ZrCo2Cu [P4/mmm] by r2SCAN meta-GGA => bulk modulus B0 169 GPa
La3ScTe4 [Cmmm] by r2SCAN+rVV10 => bulk modulus B0 62 GPa
Ba2Sr5Bi3O2 [I4/mmm] by r2SCAN+rVV10 => calculated electronic band gap Eg with SOC included 0.00 eV
Sc2BiTe [Pbcm] by r2SCAN+rVV10 => 3d-projected electron count per Sc site in the occupied bands 1.9, occupied Sc 3d band center relative to the Fermi level -2.42 eV, 6s-projected electron count per Bi site in the occupied bands 1.7, occupied Bi 6s band center relative to the Fermi level -11.28 eV, 6p-projected electron count per Bi site in the occupied bands 4.0, occupied Bi 6p band center relative to the Fermi level -2.72 eV
Pd2CuGe4 [R-3m] by r2SCAN meta-GGA => 4p-projected electron count per Ge site in the occupied bands 2.6, occupied Ge 4p band center relative to the Fermi level -3.63 eV
CsRbMoO4 [P21/m] by r2SCAN meta-GGA => 5p-projected electron count per Cs site in the occupied bands 6.0, occupied Cs 5p band centre relative to the VBM -5.84 eV, 4p-projected electron count per Rb site in the occupied bands 6.0, occupied Rb 4p band centre relative to the VBM -8.55 eV, 4d-projected electron count per Mo site in the occupied bands 3.5, occupied Mo 4d band centre relative to the VBM -2.89 eV
MoFeRh14 [P4/mmm] by r2SCAN meta-GGA => mean Bader basin volume V_Bader of Mo 12.3 Å^3, mean Bader basin volume V_Bader of Fe 9.9 Å^3, mean Bader basin volume V_Bader of Rh 14.1 Å^3
C28H18N4O8Zn2 [P-1] by r2SCAN+rVV10 => elastic stiffness constant C24 3.6 GPa, elastic stiffness constant C25 8.0 GPa, elastic stiffness constant C26 6.5 GPa, elastic stiffness constant C34 3.4 GPa, elastic stiffness constant C35 12.2 GPa, elastic stiffness constant C36 6.2 GPa
Mo5C2 [C2/c] by r2SCAN meta-GGA => imaginary part of the interband dielectric function at 3 eV 24, imaginary part of the interband dielectric function at 5 eV 11
Ca2Co7 [R-3m] by r2SCAN meta-GGA => net spin moment 1.28 μ_B/atom
VMo2Ge [P42/mmc] by r2SCAN meta-GGA => 4p-projected electron count per Ge site in the occupied bands 3.0, occupied Ge 4p band center relative to the Fermi level -4.21 eV
Sc2AuGa [P4/mmm] by r2SCAN meta-GGA (remark: metallic, and in good metals electrons carry most of the heat) => Pugh's ratio B/G 2.46, longitudinal wave velocity 4.40 km/s, speed of sound (transverse waves) 2.26 km/s, mean sound speed 2.53 km/s, ΘD 282 K, lower limit of lattice thermal conductivity 0.69 W m⁻¹ K⁻¹